## gaseous SnCl3(OiPr), name: trichloro(isopropoxo)tin
binary-encounter-Bethe (BEB) theory on G0W0 levels//ωB97X-D3(BJ) results
remark: not checked against measurements
total electron-impact ionization cross section at 12 eV: 0.130 Å²
total electron-impact ionization cross section at 15 eV: 2.50 Å²
total electron-impact ionization cross section at 20 eV: 8.02 Å²
total electron-impact ionization cross section at 30 eV: 15.8 Å²
total electron-impact ionization cross section at 50 eV: 22.1 Å²
total electron-impact ionization cross section at 70 eV: 23.3 Å²

## gaseous Ga(NCO)3, name: tris(isocyanato)gallium
binary-encounter-Bethe (BEB) theory on G0W0 levels//ωB97X-D3(BJ) results
remark: not checked against measurements
total electron-impact ionization cross section at 12 eV: 0.0462 Å²
total electron-impact ionization cross section at 15 eV: 1.15 Å²
total electron-impact ionization cross section at 20 eV: 3.79 Å²
total electron-impact ionization cross section at 30 eV: 8.65 Å²
total electron-impact ionization cross section at 50 eV: 13.6 Å²
total electron-impact ionization cross section at 70 eV: 15.3 Å²

## gaseous WCl5(NHMe), name: pentachloro(methylamido)tungsten
binary-encounter-Bethe (BEB) theory on G0W0 levels//ωB97X-D3(BJ) results
remark: not checked against measurements
total electron-impact ionization cross section at 12 eV: 0.803 Å²
total electron-impact ionization cross section at 15 eV: 4.32 Å²
total electron-impact ionization cross section at 20 eV: 11.1 Å²
total electron-impact ionization cross section at 30 eV: 20.1 Å²
total electron-impact ionization cross section at 50 eV: 26.9 Å²
total electron-impact ionization cross section at 70 eV: 28.0 Å²

## gaseous SeH(CF3), name: hydrido(trifluoromethyl)selenium
binary-encounter-Bethe (BEB) theory on G0W0 levels//ωB97X-D3(BJ) results
remark: not checked against measurements
total electron-impact ionization cross section at 12 eV: 0.304 Å²
total electron-impact ionization cross section at 15 eV: 0.931 Å²
total electron-impact ionization cross section at 20 eV: 2.42 Å²
total electron-impact ionization cross section at 30 eV: 5.19 Å²
total electron-impact ionization cross section at 50 eV: 7.88 Å²
total electron-impact ionization cross section at 70 eV: 8.79 Å²

## gaseous NbF4(OtBu), name: (tert-butoxo)tetrafluoroniobium
binary-encounter-Bethe (BEB) theory on Hartree-Fock orbitals with an ωB97M-V threshold results
remark: not checked against measurements
total electron-impact ionization cross section at 12 eV: 0.0488 Å²
total electron-impact ionization cross section at 15 eV: 0.531 Å²
total electron-impact ionization cross section at 20 eV: 3.02 Å²
total electron-impact ionization cross section at 30 eV: 8.74 Å²
total electron-impact ionization cross section at 50 eV: 14.6 Å²
total electron-impact ionization cross section at 70 eV: 16.8 Å²

## gaseous FeOCl, name: chlorooxoiron
binary-encounter-Bethe (BEB) theory on G0W0 levels//ωB97X-D3(BJ) results
remark: not checked against measurements; a ground state's spin is unsure
total electron-impact ionization cross section at 12 eV: 0.0912 Å²
total electron-impact ionization cross section at 15 eV: 1.05 Å²
total electron-impact ionization cross section at 20 eV: 2.77 Å²
total electron-impact ionization cross section at 30 eV: 5.16 Å²
total electron-impact ionization cross section at 50 eV: 7.38 Å²
total electron-impact ionization cross section at 70 eV: 8.04 Å²

## gaseous BMe2(CH2SiMe3), name: dimethyl(trimethylsilylmethyl)borane
binary-encounter-Bethe (BEB) theory on G0W0 levels//ωB97X-D3(BJ) results
remark: not checked against measurements
total electron-impact ionization cross section at 12 eV: 0.653 Å²
total electron-impact ionization cross section at 15 eV: 3.08 Å²
total electron-impact ionization cross section at 20 eV: 9.20 Å²
total electron-impact ionization cross section at 30 eV: 17.6 Å²
total electron-impact ionization cross section at 50 eV: 23.8 Å²
total electron-impact ionization cross section at 70 eV: 24.8 Å²

## gaseous NbFCl4, name: tetrachlorofluoroniobium
binary-encounter-Bethe (BEB) theory on G0W0 levels//ωB97X-D3(BJ) results
remark: not checked against measurements
total electron-impact ionization cross section at 12 eV: 0.0727 Å²
total electron-impact ionization cross section at 15 eV: 1.88 Å²
total electron-impact ionization cross section at 20 eV: 6.31 Å²
total electron-impact ionization cross section at 30 eV: 12.3 Å²
total electron-impact ionization cross section at 50 eV: 17.2 Å²
total electron-impact ionization cross section at 70 eV: 18.3 Å²

## gaseous ZnH2, name: zinc dihydride
binary-encounter-Bethe (BEB) theory on G0W0 levels//ωB97X-D3(BJ) results
remark: not checked against measurements
total electron-impact ionization cross section at 12 eV: 0.186 Å²
total electron-impact ionization cross section at 15 eV: 0.781 Å²
total electron-impact ionization cross section at 20 eV: 1.70 Å²
total electron-impact ionization cross section at 30 eV: 2.93 Å²
total electron-impact ionization cross section at 50 eV: 3.86 Å²
total electron-impact ionization cross section at 70 eV: 4.07 Å²

## gaseous BH2Et, name: ethylborane
binary-encounter-Bethe (BEB) theory on G0W0 levels//ωB97X-D3(BJ) results
remark: not checked against measurements
total electron-impact ionization cross section at 12 eV: 0.0334 Å²
total electron-impact ionization cross section at 15 eV: 0.871 Å²
total electron-impact ionization cross section at 20 eV: 2.98 Å²
total electron-impact ionization cross section at 30 eV: 6.05 Å²
total electron-impact ionization cross section at 50 eV: 8.40 Å²
total electron-impact ionization cross section at 70 eV: 8.81 Å²

## gaseous MoO2Cl(OMe), name: chloro(methoxo)dioxomolybdenum
binary-encounter-Bethe (BEB) theory on Hartree-Fock orbitals with an ωB97M-V threshold results
remark: not checked against measurements
total electron-impact ionization cross section at 12 eV: 0.0434 Å²
total electron-impact ionization cross section at 15 eV: 0.652 Å²